DFT results

PBEsol predicts that tetragonal Hf<sub>2</sub>Pt<sub>2</sub>Co<sub>2</sub>ZnGa (P-4m2) (+2.25% [110] uniaxial strain) has a calculated VBM–CBM gap of 0.00 eV.